formula & system & functional & remark & result \\
\hline
2H-MoSe2 (P63/mmc) substitutionally doped with rhenium to 5.0×10²⁰ cm⁻³ (3.12% of the molybdenum sites) & layered bulk, neutral dopants in a periodic supercell, undoped r2SCAN+rVV10 lattice parameters, without SOC & TASK on r2SCAN+rVV10 geometries & not checked against measurements; its carriers are neither clearly free nor bound & theoretical average energy above Ev of the dopant-induced gap band in the majority-spin channel 1.19 eV; theoretical lower edge of the spin-up (majority) impurity band in the bandgap relative to EV 1.08 eV; theoretical in-gap IB maximum, E_max − Ev (majority spin) 1.35 eV; proportion of majority-spin in-gap impurity band states occupied by electrons 65 %; Re contribution to the majority-spin impurity band in the band gap 23 %; degree of localisation of the majority-spin in-gap impurity band on the atoms neighbouring Re 7 % \\
N-substituted diamond (Fd-3m, N/(N+C) = 0.781%, N content 1.4×10²¹ cm⁻³) & regular array of uncharged dopant atoms, r2SCAN-optimized cell of the undoped host, site point group 3m, spin-orbit effects omitted & LAK on r2SCAN geometries & not checked against measurements & theoretical average energy above Ev of the dopant-induced gap band in the majority-spin channel 2.40 eV; theoretical lower edge of the spin-up (majority) impurity band in the bandgap relative to EV 2.16 eV; theoretical in-gap IB maximum, E_max − Ev (majority spin) 2.55 eV; proportion of majority-spin in-gap impurity band states occupied by electrons 100 %; N contribution to the majority-spin impurity band in the band gap 27 %; degree of localisation of the majority-spin in-gap impurity band on the atoms neighbouring N 48 % \\